columbite TiO2, +2.4% uniaxial strain parallel to [010]
functional: r²SCAN
ε(0): 63
experiment: unstrained TiO2 (rutile, P42/mnm): static permittivity = 100 (ceramic)